{"compound": "InGaZnO4 (amorphous, quench rate = 270 K/ps)", "system": "O atom (neighbours In at 2.03 Å (which has 5 O), In at 2.04 Å (5 O), In at 2.36 Å (6 O); 3.99 Å from the defect) at an O vacancy (charge 0; the missing O was bonded to 1 In, 1 Ga and 2 Zn; nearest metals In at 1.6 Å, Zn at 1.8 Å, Ga at 2.3 Å, Zn at 2.8 Å and Ga at 3.4 Å), broadened by 1 eV, energy scale aligned to the experimental peak of ZnO", "method": "LAK with a full core hole on r2SCAN geometries", "remark": "not checked against measurements; a learned potential made the glass", "maximum cross-section σ_max of the 1st of 3 O K-edge absorption peaks [Mb]": 0.89, "σ_abs at O K-edge peak 2 of 3 [Mb]": 0.85, "σ_abs at the 3rd of 3 O K-edge peaks [Mb]": 0.47}